DFT results

C49 ZrSi2(010)/cubic LiCl(100) was studied in r²SCAN+rVV10, where its shortest nearest-neighbor distance across the interface equals 2.68 Å and its interface dipole equals 0.927 eV.

Within r²SCAN+rVV10 with HSE06 band edges, a SnSe2/CdPSe3 heterobilayer is found to have a conduction band offset of SnSe2 with respect to CdPSe3 of -1.18 eV.

a film of hexagonal Ti2AlC(0001) on hexagonal GaN(10-10) was studied in r²SCAN+rVV10 with HSE06 band edges (remark: this method failed a lab check: a barrier's change between two metals on one substrate), where its n-type Schottky barrier equals 0.775 eV and its p-type Schottky barrier equals 2.42 eV.

Within HSE06 with spin–orbit coupling, an InxGa1−xAs (x = 0.875)/AlSb heterostructure (substrate: Al0.5625Ga0.4375As0.3125Sb0.6875(001)) is found to have a conduction band offset of AlSb with respect to In0.875Ga0.125As of 1.21 eV, a valence band offset of In0.875Ga0.125As with respect to AlSb of -0.301 eV, a calculated E_g(In0.875Ga0.125As) of 0.352 eV and a calculated E_g(AlSb) of 1.26 eV.

orthorhombic Pd3B(010)/tetragonal AgYTe2(100) was studied in r²SCAN+rVV10, where its shortest nearest-neighbor distance across the interface equals 2.67 Å and its interface dipole equals -0.784 eV.

Within HSE06 with spin–orbit coupling, an In0.0625Ga0.9375As0.625Sb0.375/AlxGa1−xAs (x = 0.9375) heterostructure (substrate: GaAs(001)) is found to have a conduction band offset of Al0.9375Ga0.0625As with respect to In0.0625Ga0.9375As0.625Sb0.375 of 0.0560 eV, a valence band offset of In0.0625Ga0.9375As0.625Sb0.375 with respect to Al0.9375Ga0.0625As of 1.14 eV, a calculated E_g(In0.0625Ga0.9375As0.625Sb0.375) of 0.772 eV and a calculated E_g(Al0.9375Ga0.0625As) of 1.97 eV.

Cr3Si on top of ZnS(110) was studied in r²SCAN, where its interface energy E_int equals 2.11 J/m^2.

Within r²SCAN+rVV10, cubic LaB6(111)/trigonal Se(10-10) (remark: this method failed a lab check: work of separation) is found to have an ideal work of separation of 0.895 J/m^2.

Within r²SCAN+rVV10, tetragonal TaO2(100)/zinc-blende AlSb(111)B is found to have a shortest nearest-neighbor distance across the interface of 1.79 Å and an interface dipole of -0.234 eV.

fcc Pt(111)/C49 ZrSi2(021) was studied in r²SCAN+rVV10, where its ideal work of separation equals 4.53 J/m^2, its shortest nearest-neighbor distance across the interface equals 2.24 Å and its contact potential difference equals 0.953 eV.

Within r²SCAN+rVV10 with HSE06 band edges, a hexagonal BN(0001)/orthorhombic YCuS2(100) junction is found to have a valence band offset of BN with respect to YCuS2 of -0.584 eV and a conduction band offset of BN with respect to YCuS2 of 2.28 eV.

Within r²SCAN+rVV10 with HSE06 band edges, P-3m1 MgBr2(0001) on R-3m AgScO2(01-12) is found to have a valence band offset of MgBr2 with respect to AgScO2 of -2.06 eV and a conduction band offset of MgBr2 with respect to AgScO2 of -0.126 eV.

Within r²SCAN+rVV10 with HSE06 band edges, a MgPSe3/ZrSSe heterobilayer is found to have a conduction band offset of MgPSe3 with respect to ZrSSe of 1.35 eV.

Within r²SCAN+rVV10 with HSE06 band edges, Ir(001) on Nb2O5(110) (B-type pentoxide structure) is found to have an n-type Schottky barrier of 1.43 eV.

Within r²SCAN, Ta8CoSi3 (P422) (remark: the magnetic order is undecided) is found to have a magnetic moment per atom of 0.00 μ_B/atom.

I4/mmm WSi2(001) on Pmc21 AlGaN2(010) [wurtzite (10-10)] was studied in r²SCAN+rVV10 (remark: this method failed a lab check: work of separation), where its ideal work of separation equals 3.11 J/m^2.

Within r²SCAN+rVV10 with HSE06 band edges, a cubic SrF2(110)/orthorhombic CsS(101) junction is found to have a valence band offset of SrF2 with respect to CsS of -4.35 eV and a conduction band offset of SrF2 with respect to CsS of 2.01 eV.

P21/m MoTe2(001) on Fm-3m Na2Te(110) was studied in r²SCAN+rVV10 with HSE06 band edges (remark: this method failed a lab check: a barrier's change between two metals on one substrate), where its n-type Schottky barrier equals 1.96 eV and its p-type Schottky barrier equals 0.758 eV.

Within rev-vdW-DF2, LiB13C2 (Imma) is found to have a magnetic moment per atom of 0.00 μ_B/atom.

an orthorhombic CaTiO3(100)/orthorhombic Si2N2O(110) junction was studied in r²SCAN+rVV10 with HSE06 band edges, where its valence band offset of CaTiO3 with respect to Si2N2O equals -0.862 eV and its conduction band offset of CaTiO3 with respect to Si2N2O equals -3.59 eV.

Within r²SCAN+rVV10 with HSE06 band edges, a cubic SrF2(111)/cubic InP(111)B junction, lattice match 2 is found to have a valence band offset of SrF2 with respect to InP of -3.25 eV and a conduction band offset of SrF2 with respect to InP of 4.44 eV. When the interface of SrF2 with InP is measured, the valence band offset is 6.4 eV (in size, (001) face, photoemission) and the conduction band offset is 3.46 eV (in size, (001) face, photoemission).

the Ti(11-20)/single-layer arsenene contact was studied in r²SCAN+rVV10 with HSE06 band edges (remark: the sheet didn't stay whole; this method failed a lab check: a barrier's change between two contacts, against spectra), where its n-type Schottky barrier equals 1.35 eV and its p-type Schottky barrier equals 0.755 eV.

Within r²SCAN+rVV10 with HSE06 band edges, P21/m ZrS3(001) on R-3m RbTbS2(10-14) (remark: 4f levels left out) is found to have a valence band offset of ZrS3 with respect to RbTbS2 of -1.12 eV and a conduction band offset of ZrS3 with respect to RbTbS2 of -2.28 eV.

Within r²SCAN+rVV10 with HSE06 band edges, Pm-3m KMgF3(110) on P-4m2 AlInP2(100) [zincblende (110)], fit 2 is found to have a valence band offset of KMgF3 with respect to AlInP2 of -5.93 eV and a conduction band offset of KMgF3 with respect to AlInP2 of 1.69 eV.

trigonal AlPO4(10-10)/rhombohedral InGaZnO4(11-20) was studied in r²SCAN+rVV10, where its ideal work of separation equals 1.03 J/m^2, its shortest nearest-neighbor distance across the interface equals 1.75 Å and its interface dipole equals 2.48 eV.

a film of fcc Al(100) on tetragonal InGaAs2(112) [zincblende (110)] was studied in r²SCAN+rVV10 with HSE06 band edges (remark: this method failed a lab check: a barrier's change between two metals on one substrate), where its n-type Schottky barrier equals -0.103 eV and its p-type Schottky barrier equals 0.662 eV.

Within r²SCAN+rVV10, hexagonal ZrNi3(10-10)/monoclinic MgGeO3(110) is found to have a shortest nearest-neighbor distance across the interface of 2.05 Å and an interface dipole of -0.0522 eV.

orthorhombic Ag2BaSnSe4(010)/trigonal CaMg2Sb2(10-11) was studied in r²SCAN+rVV10, where its ideal work of separation equals 0.371 J/m^2, its shortest nearest-neighbor distance across the interface equals 2.61 Å and its interface dipole equals 0.240 eV.

Within r²SCAN+rVV10, fcc Pt(111)/hexagonal Cr2AlC(0001) is found to have an ideal work of separation of 6.13 J/m^2, a shortest nearest-neighbor distance across the interface of 2.56 Å and a contact potential difference of 1.29 eV.

Within r²SCAN+rVV10, cubic CaO(100)/cubic Ge(111) is found to have an ideal work of separation of 0.782 J/m^2, a shortest nearest-neighbor distance across the interface of 1.93 Å and an interface dipole of -2.96 eV.

Within dielectric-dependent PBE0, amorphous Y0.6Ge0.4O1.7 on 4H-SiC (remark: a learned potential made the glass) is found to have a calculated band-gap energy of the gate insulator of 5.76 eV.

Ba4N2Br (R-3m) was studied in r²SCAN+rVV10, where its W_ad on Mg(0001) (r²SCAN+rVV10) equals 1.09 J/m^2.